First-principles data

formula; space group; system; functional; remark; most stable charge state (at the core, Fermi level at mid-gap) [e]; most stable charge state (in the bulk, Fermi level at mid-gap) [e]
InP; F-43m; Ge on In's site at the In core of the Lomer edge dislocation, Burgers vector 1/2⟨110⟩, line along ⟨110⟩, glide plane (001), core structure: 5/7 ring, one defect per 16.7 Å of line; HSE06 on r²SCAN geometries; "not checked against measurements; the crystal between the cell's cores is strongly sheared"; 1; 1